crystal & symmetry & theory & result \\
\hline
rhombohedral Hf₄Os₅Sn & R3̄m & r²SCAN & volume 17.0 Å^3/atom \\
La3Br7 & Im-3m & r2SCAN+U & D_calc 5.17 g/cc; density of states at the Fermi energy 0.242 per eV per atom \\
tetragonal Na₄Mn₄P₃N & P4mm & r²SCAN & volume 17.7 Å^3/atom \\
MnCl3 & R-3m & r2SCAN+rVV10 & ΔHf -1.29 eV atom⁻¹ \\
orthorhombic BaHgSe₂ & Amm2 & r2SCAN+rVV10 & D_calc 6.63 g/cc; E_compound − E_competing phases -12 meV atom⁻¹; cohesive energy 3.45 eV atom⁻¹ \\
tetragonal ScTiN₂ & I4₁/amd & r²SCAN & ΔHf -2.04 eV atom⁻¹ \\
Rb2As2Te & P21 & HSE06 & ΔHf -0.60 eV atom⁻¹ \\
monoclinic H₃Cl₃O₂ & Cm & rev-vdW-DF2 & D_calc 1.71 g/cc \\
rhombohedral Rb₃Mo₂Br₉ & R3m & r²SCAN & net magnetic moment μ 0.00 μ_B/atom \\
NaBi(CO3)2 & R32 & HSE06 & net magnetic moment μ 0.00 μ_B/atom \\
tetragonal SrHfN₂ & P4/nmm & PBE & ΔHf -1.36 eV atom⁻¹ \\
NaScS2 & R-3m & r2SCANh & calculated direct band gap 3.55 eV; D_calc 2.74 g/cc; E_compound − E_competing phases -171 meV atom⁻¹ \\